We ran vdW-DF2 on ZnCdSe2 [P-4m2] and found that its energy relative to the composition-weighted average of ZnSe and CdSe in their F-43m forms is 11.34 meV atom⁻¹.